crystal; case; method; remark; subl. enthalpy (298 K) [kJ/mol]
solid Bi(iPr)3; molecular crystal, space group Pc, 2 formula units per primitive cell; PBE0-D4//rev-vdW-DF2; the same calculation in rev-vdW-DF2 missed its lab check on differences between like compounds; 71.2